Calculated properties

## ordered AlSb₀.₁₂₅As₀.₈₇₅ (space group F4̄3m), substitutional Bi impurity at the Al site, ordered alloy, 16e Wyckoff site, 4-fold As coordination, average bond length 2.48 Å
DD-RSH-CAM results
r_min(Bi–As), charge state q = +2: 2.69 angstrom
Bi displacement from the ideal lattice site, charge state +2: 0.06 angstrom
r_min(Bi–As), charge state q = +1: 2.75 angstrom
Bi displacement from the ideal lattice site, charge state +1: 0.01 angstrom
r_min(Bi–As), charge state q = 0: 2.78 angstrom
Bi displacement from the ideal lattice site, charge state 0: 0.14 angstrom